[r2SCAN+rVV10] TiNiCuZn(110) surface in P4mm, no. 99, 6.5 Å thick: work function = 4.4 eV
[PBEsol] Nb2SC MAX phase in P63/mmc, (11-20) surface, 4.9 Å film: work function = 4.0 eV
[PBEsol] BaMgGe, (100)-oriented film, ~12 Å thick, outermost Mg replaced by Ag: work function = 2.9 eV
[PBE] MgAl2(0001) surface in P-3m1, no. 164, 21.5 Å thick: work function = 4.0 eV
[r²SCAN] TiCrP(10-10) surface in P-62m, no. 189, 16.6 Å thick (remark: doubtful): work function = 4.0 eV
[PBE] FeCo(010) surface in Cmmm, no. 65, 4.0 Å thick: work function = 4.8 eV
[PBEsol] orthorhombic Ti3Sn(001) surface, 9.4 Å thick: work function = 4.4 eV
[PBE] Ti2AlC MAX phase(10-10) surface, 10.6 Å thick: work function = 3.7 eV
[LDA] RuAs in Pnma, (001) surface, 9.5 Å film: work function = 5.1 eV
[r²SCAN] 6R-CaSi2(11-20) surface, 3.9 Å thick: work function = 3.7 eV
[WC] ordered Mg0.5Zn0.5O, (001)-oriented film, ~11 Å thick, outermost Zn replaced by Hg: work function = 3.6 eV
[LDA] NiAs-type MoN(10-10) surface, 5.0 Å thick: work function = 5.3 eV; vs measured: MoN (phase not stated): work function 5.33 eV (capacitor top electrode material)
[PBEsol] Fe4Co(001) surface in C2/c, no. 15, 4.4 Å thick (remark: doubtful): work function = 4.6 eV
[PBEsol] CoPt3Ni2(110) surface in P4/mmm, no. 123, 7.5 Å thick: work function = 5.3 eV
[PBEsol] TiCoSi4(010) surface in Amm2, no. 38, 3.5 Å thick: work function = 4.7 eV
[optB88-vdW] ordered Zr0.5Ti0.5Si2(010) surface in P2_1/m, no. 11, 5.4 Å thick: work function = 4.3 eV